{"formula": "ordered Ta0.5Nb0.5Au4", "sg": "Cmmm", "xc": "TASK", "density of states within about 0.4 eV of the Fermi energy [states/eV per atom]": 0.411}
{"formula": "TaZr3C", "sg": "Pm-3m", "xc": "OFR2", "density of states within about 0.4 eV of the Fermi energy [states/eV per atom]": 0.959}
{"formula": "ordered Mg0.5Cd0.5Sc4Zr", "sg": "I4/mmm", "case": "-0.8% biaxial strain in the (110) plane", "xc": "HISS", "density of states within about 0.4 eV of the Fermi energy [states/eV per atom]": 0.957, "E_strained − E_unstrained [meV/atom]": 1.429, "⟨σ∥⟩ (tension positive) [GPa]": -1.196}
{"formula": "RhLaSi3", "sg": "Fmm2", "xc": "LDA", "density of states within about 0.4 eV of the Fermi energy [states/eV per atom]": 0.345}